According to DFT-PBEsol, the band of the O-H stretch of weakly hydrogen-bonded OH bonded to Ga (one mode per cell) at the reacting site before the step O-H* + O-ZnEt* → (O)2Zn* + C2H6 (earlier: ZnEt2 binds at O-H and loses Et as C2H6) on InGaZnO<sub>4</sub> (amorphous, surface OH: 6.9 nm⁻²) (cell covering 1.2 square nanometres) (remark: one small patch, and a learned potential made the glass) has a mean length of the stretching bonds of 0.986 Å. At the DFT-r2SCAN level, a cubic CdSe(111) slab (#216) (21.2 Å thick slab, stepped cut, 8.67 × 8.67 Å surface cell, γ = 60°, Cd atom 1.68 Å below the topmost atom on one of the two faces) (remark: may depend on the slab's thickness) shows a Bader charge of 0.87 e and a shortest Cd-Se distance of 2.685 Å. At the r2SCAN on HSE06 geometries level, the Al<sub>Zr</sub>–C<sub>O</sub> center in HfZrO<sub>4</sub> (#7) (polar orthorhombic phase, Hf and Zr in alternate (001) planes, charge 0, spin 1/2, on the O site with 1 Hf and 2 Zr at a mean 2.11 Å, about C1 symmetry, nucleus: Al with 3 O at 1.77 to 1.85 Å and 1 C at 1.94 Å, part of the defect, 1.94 Å from the atom with the most spin) (remark: the isotropic part lacks core polarization) shows an isotropic ²⁷Al hyperfine coupling a of -54.4 MHz and an axial ²⁷Al hyperfine coupling b (A∥ = a + 2b) of 1.96 MHz. According to HSE06 at r2SCAN's lattice, the P<sub>Ge</sub>–Y<sub>Ge</sub> center in α-quartz GeO<sub>2</sub> (charge 0, C1 symmetry, local vibrational mode: the 2nd highest of 9, mainly a stretch of O-P) (remark: its lab check passed, but had no case like this) has a harmonic wavenumber of 1106 cm-1. At the HSE06 ΔSCF on r2SCAN+rVV10 geometries level, a surface O atom (bonded to 2 Al, and to C of the adsorbate; 0.2 Å above the adsorbate-free surface's top heavy atom) beside intact adsorbed COS on pristine α-Al<sub>2</sub>O<sub>3</sub>(0001) (adsorbed at a surface density of 0.73 × 10¹⁴ per cm²) (remark: its lab check passed, but had no case like this) shows a core-level O 1s binding energy (from the vacuum level of the adsorbate-free surface, calibrated to one measured line) of 538.17 eV and a core-level O 1s binding-energy shift (relative to the substrate's own line) of 2.94 eV. At the DFT-r2SCAN level, a Ga atom (bonded to 4 O at 1.82 to 1.88 Å) (the highest in coupling of 4 such) in amorphous GaZnO_x (Ga/Zn = 2/1) (defect-free, melt-quenched sample 3) (remark: such values missed their lab check; a learned potential made the glass) shows a quadrupole coupling C_Q of ⁷¹Ga of 18.8 MHz and a field-gradient asymmetry η of 0.71. At the HSE06 on r2SCAN geometries level, an O atom (bonded to 3 In and 1 Ga; 2.71 Å from the defect) at an O vacancy holding two H (charge +2; as one H on metal and a hydroxyl; the missing O was bonded to 4 In; nearest metals In at 2.2 Å, In at 2.2 Å, In at 2.2 Å, In at 2.7 Å and In at 3.8 Å) in amorphous InGaO_x (In/Ga = 3/1) (remark: such values missed their lab check; a learned potential made the glass) shows a quadrupole coupling C_Q of ¹⁷O of 2.80 MHz. At the rev-vdW-DF2 level, SiH<sub>3</sub>N(CH<sub>3</sub>)<sub>2</sub> on Si-terminated NbSi<sub>2</sub>(10-12) with 9.1 Cl atoms per nm² preadsorbed (1.53 nm² of surface per periodic cell) (remark: this method missed its lab check on clean surfaces; the surface itself rearranges; an adsorbed state may be short-lived; the layer has a lower arrangement that the search missed; the search may have missed a lower arrangement of the layer; may include a further rebuilding of the surface) shows an adsorption energy (negative if bound) of -0.48 eV. According to r2SCAN with HSE06 band edges, a P<sub>i</sub> center in zincite (ZnO) (remark: a lower state may be missing; an unsure finite-size correction; the host's gap may be too narrow; the guest may have taken a host atom's site) has a transition level above valence band (+4/+1) of 2.06 eV and a transition level below conduction band (+4/+1) of 0.48 eV. At the PBEsol ΔSCF on r2SCAN+rVV10 geometries level, a surface Zr atom (bonded to 6 O, and to Cl of the adsorbate; 1.6 Å below the adsorbate-free surface's top heavy atom) beside the adsorbed product of the step O-H* + O-HfCl3* → (O)2HfCl2* + HCl (earlier: HfCl4 binds at O-H and loses Cl as HCl) on OH-terminated m-ZrO<sub>2</sub>(-111) (4.5 bridging OH nm⁻²) (adsorbed at a surface density of 0.75 × 10¹⁴ per cm²) (remark: its lab check passed, but had no case like this; its calibration, in a metal, may not carry over; the product may have lower forms; less sure for a transition metal in a compound) shows a core-level Zr 3d5/2 binding energy (from the vacuum level of the adsorbate-free surface, calibrated to one measured line) of 185.53 eV. According to RPBE//r2SCAN+rVV10, the removal of one surface atom as H2O(g) on structurally rearranged, initially clean (001) face of monoclinic HfO<sub>2</sub> that has adsorbed 11.4 HBr molecules per square nanometer (simulation cell with a 1.05 nm² cross-section parallel to the surface) (remark: not checked against measurements; a rebuilt layer, which a real surface needn't reach; an upper bound) has a removal energy (at the easiest site found, with any ligands taken from the surface) of 0.32 eV. At the DFT-r2SCAN level, the P<sub>Si</sub>–Sn<sub>Si</sub> center in alpha-quartz SiO<sub>2</sub> (charge 0, C1 symmetry, atom: the defect's P, with 4 O as neighbours) shows a single-atom (Einstein) wavenumber (stiffest axis, with all other atoms held) of 814 cm-1, a single-atom (Einstein) wavenumber (middle axis, with all other atoms held) of 736 cm-1 and a single-atom (Einstein) wavenumber (softest axis, with all other atoms held) of 720 cm-1. According to r2SCAN ΔSCF, B on C's site next to Sc on Si's site in 4H-SiC (P63mc) (4H polytype, charge 0, on the C site with 4 Si at 1.88 to 1.90 Å and the Si site with 4 C at 1.88 to 1.89 Å, atom: Si with 3 C at 1.86 to 1.91 Å and 1 B at 1.91 Å, 1.9 Å from the defect) (remark: such values missed their lab check; the frozen core may make Si's shifts 10 to 20% too large) has a core-level Si 2p binding-energy shift (relative to the same site in the perfect crystal) of -0.30 eV, a core-level Si 2p binding-energy shift (relative to the mean over Si's sites in the perfect crystal) of -0.31 eV, an initial-state part of the Si 2p shift (relative to the same site in the perfect crystal) of -0.18 eV and a final-state (screening) part of the Si 2p shift (relative to the same site in the perfect crystal) of -0.12 eV. According to ωB97M-V//r2SCAN+rVV10, the reaction HfH2* + 2 F* → HfH2F2(g) at the added Hf atom (originally bonded to 6 F) on HfF<sub>4</sub>(100) surface with one added formula unit of HfF<sub>4</sub> (simulation cell with a 1.52 nm² cross-section parallel to the surface) (remark: not checked against measurements) has a desorption energy of the etch product of 2.32 eV. At the DFT-HSE06 level, the Ca<sub>Al</sub>–S<sub>N</sub> center in wurtzite AlN (#186) (net charge +1, electron spin 1/2, roughly Cs local symmetry) shows a net spin on all the Al atoms of -0.01 electrons, a net spin on all the Ca atoms of 0.05 electrons, a net spin on all the N atoms of 0.96 electrons and a net spin on all the S atoms of 0.00 electrons. According to harmonic transition-state theory on RPBE//rev-vdW-DF2, Al(CH<sub>3</sub>)<sub>3</sub>* + CuI* → Al(CH<sub>3</sub>)<sub>3</sub>I* + Cu* over Al/Cu-terminated η2-CuAl(001), axes labelled so that b < c < a (remark: further bonds break past the saddle) has a log10 of the forward rate constant in s⁻¹ (200 °C, per site at unit coverages) of -5.0, a log10 of the forward rate constant in s⁻¹ (300 °C, per site at unit coverages) of -2.2, a log10 of the forward rate constant in s⁻¹ (400 °C, per site at unit coverages) of -0.2 and a log10 of the backward rate constant in s⁻¹ (300 °C, per site at unit coverages) of 2.6. At the CCSD(T)//ωB97X-D3(BJ) level, the gas-phase dissociative ionization e⁻ + GeH3(OtBu) → GeH2(OtBu)⁺ + H + 2 e⁻ (remark: not checked against measurements) shows a thermochemical threshold energy at 0 K of 10.47 eV. According to PBEsol on r2SCAN geometries, an interstitial Co atom in phosphosilicate glass with P/Si ratio 1/8 (charge state +1, E<sub>F</sub> at midgap, averaged over the lowest-energy site of each cell) (remark: not checked against measurements; the glass is a bond-switching model) has a solution energy (against bulk Co) of 2.99 eV and a solution energy (against a free Co atom) of -2.83 eV. According to DFT-PBEsol, rhombohedral Ga<sub>2</sub>O<sub>3</sub> (#167) (corundum prototype, shear system (0001)[-1100], all other strains free to relax) (remark: not checked against measurements; in r2SCAN an instability sets in before the peak) has an engineering shear strain at the peak stress of 21 %. At the DFT-PBEsol level, the band of the symmetric Al-O stretch of O bonded to three Al (mixed with the motion of the slab's own bonds; one mode per cell) at the reacting site after the step MoO2Cl2 → MoOCl2* + O* on bare Al(111) (1.1 nm² cell) (remark: the product may have lower forms) shows a mean length of the stretching bonds of 1.837 Å. At the HSE06 (partly with r2SCAN force constants) + T-matrix and Boltzmann transport level, a Li<sub>i</sub> center in diamond (C) (charge state q = 0, spin S = 1/2, defect density 1×10²⁰ cm⁻³) (remark: the same calculation in r2SCAN missed its lab check; leaves out scattering by the defect's spin or reorientation; from a small supercell, whose images affect the defect strongly) shows a mean phonon-defect scattering rate (4 THz) of 0.12 ns⁻¹, a mean phonon-defect scattering rate (6 THz) of 0.66 ns⁻¹, a mean phonon-defect scattering rate (8 THz) of 2.4 ns⁻¹, a mean phonon-defect scattering rate (12 THz) of 21 ns⁻¹, a mean phonon-defect scattering rate (16 THz) of 99 ns⁻¹ and a mean phonon-defect scattering rate (24 THz) of 100 ns⁻¹. According to HISS, the Sn<sub>Ga</sub>–H<sub>i</sub> center in wurtzite GaN (#186) (total magnetic moment 1 μB for q = +1 and 0 μB for q = 0, metastable configuration at q = +1) (remark: one charge is never the lowest (negative U)) has a mass-weighted displacement ΔQ between the charge states (+1/0) of 2.06 amu^½ Å and a largest displacement of an atom between the charge states (+1/0) of 0.30 Å. According to rev-vdW-DF2, an ordered monolayer of the phosphonic acid C11H25O3P (R-PO(OH)2 → RPO3H* + ½ H2, R = undecyl) on (111) face of bare rhodium (molecules packed at 4.6 per nm², 2 to a cell) (remark: this kind of calculation missed its lab check; such changes were mostly too negative) has a change in work function on coating of -1.55 eV. According to DFT-r2SCAN, F at the Σ13 (510) symmetric tilt boundary with a [001] tilt axis in bcc tungsten (interstitial solute, N/A = 1.3 nm⁻²) has a shortest F-W distance of 2.11 Å, a Bader charge of the F solute of -0.83 e and an expansion normal to the boundary, relative to the clean one of 0.16 Å.